| compound | case | method | remark | ΔE$_{seg}$^s, bulk Ir substitutional site → Ir fracture surface (negative if segregation is favored) [eV] |
|---|---|---|---|---|
| F segregant at the coincidence interface between Ir(111) and β-Si$_3$N$_4$(0001) | one solute atom per 1.60 nm², matched at 25:3 surface cells, rotated by 30°, Si3N4 strained by 3.2% and 3.2% | DFT-r2SCAN | not checked against measurements; an idealized interface, with no sites tried inside the Si3N4; may not be fully relaxed | -4.34 |